Computed values

We ran DFT (r2SCAN) on In4GaPAs4 (Imm2) and found that its volume is 26.7 Å³/atom.

When MgCdPbHgSe4 (I-4, no. 82) (at 4.5 gigapascals) is calculated with DFT (PBEsol), the volume is 27.8 Å³/atom.

We ran DFT (PBEsol) on FeCuSbAsO6 (R3, no. 146) and found that its volume is 11.7 Å³/atom.

We ran DFT (r2SCAN) on Cd4SSeTe2 (C2/m, no. 12) and found that its volume is 24.9 Å³/atom.

We ran DFT (PBEsol) on VSn2O6 (P4_2/mnm, no. 136) (remark: not the ground state) and found that its volume is 11.4 Å³/atom.

We ran SevenNet-l3i5 (machine-learned potential) on Cd3Zn3Se5Te (P3m1, no. 156) and found that its volume is 27.8 Å³/atom.

When Sn8Si7C (R3m) is calculated with PET-OMat-S (machine-learned potential), the volume is 26.4 Å³/atom.

When BeZn2SSe2 (Imm2) is calculated with PET-OMAD-S (machine-learned potential), the volume is 19.4 Å³/atom.

When CuGaSi2O6 (R3, no. 146) (at 5 gigapascals) is calculated with DFT (PBEsol), the volume is 8.7 Å³/atom.

We ran MS-PBEl on BaNbS3 (Pm-3m, no. 221) and found that its volume is 23.4 Å³/atom.

When Pb3Nb2TiO9 (P-3m1, no. 164) is calculated with GAM, the volume is 13.5 Å³/atom.

When Cs2MoI3Br3 (P-3m1) (-1% biaxial strain in the (0001) plane) is calculated with DFT (r2SCAN), the volume is 38.8 Å³/atom.

When RbCuGeF6 (P312) is calculated with PBEsol+D3(BJ), the volume is 16.4 Å³/atom.

We ran DFT (PBEsol) on WMnFeGa (P-42m, no. 111) and found that its volume is 12.3 Å³/atom.

When GeSiC2 (R3m) (at 4.5 GPa) is calculated with rev-vdW-DF2, the volume is 11.5 Å³/atom.

When Si2H2Cl4 (P21/c) is calculated with r2SCAN+D3(BJ), the volume is 23.0 Å³/atom.

When SrMoSe3 (Pm-3m, no. 221) is calculated with DFT (PBEsol), the volume is 24.3 Å³/atom.

We ran PET-OMAD-S+D3(BJ) (machine-learned potential) on CsRbK2Sr4Bi4 (I4mm) (-1.6% biaxial strain in the (001) plane) and found that its volume is 42.0 Å³/atom.

When Re4Fe7RhSi4 (P-43m) is calculated with DFT (r2SCAN), the volume is 12.2 Å³/atom.

When WMoCo2 (P4/mmm, no. 123) is calculated with rMS-RPBEl, the volume is 12.8 Å³/atom.

We ran DFT (PBEsol) on NaIn4I5 (R-3m, no. 166) ((0001) plane strained biaxially by +3.6%) and found that its volume is 39.0 Å³/atom.

When CaRhH6 (R-3m, no. 166) is calculated with DFT (r2SCAN), the volume is 8.5 Å³/atom.

We ran DFT (PBEsol) on Co5NiTe8 (F-43m, no. 216) and found that its volume is 20.1 Å³/atom.

When Pt3Cu4 (R3m) (at 1.5 GPa) is calculated with MEAM (force field), the volume is 13.4 Å³/atom.

When ZnLa2MnO6 (R-3, no. 148) is calculated with DFT (r2SCAN), the volume is 11.8 Å³/atom.

We ran PET-OMat-S (machine-learned potential) on TiNiGe (P-62m, no. 189) (at 20 gigapascals) and found that its volume is 12.6 Å³/atom.

When TiZr3S6Se2 (R-3m, no. 166) is calculated with DFT (PBEsol), the volume is 22.3 Å³/atom.

When ScPd6Sb (P4/mmm, no. 123) ((100) plane strained biaxially by -1.2%) is calculated with DFT (r2SCAN), the volume is 15.8 Å³/atom.

We ran DFT (PBEsol) on scheelite GdNbO4 ((001) plane strained biaxially by +2.4%) and found that its volume is 12.9 Å³/atom.

When In2GaAl2N5 (I-4m2, no. 119) is calculated with DFT (PBEsol), the volume is 12.5 Å³/atom.

When Sr2PtZn3Ga4 (P-4m2, no. 115) is calculated with r2SCAN+SOC, the volume is 20.0 Å³/atom.

When GeSi5 (R32) is calculated with PET-OMat-S (machine-learned potential), the volume is 20.9 Å³/atom.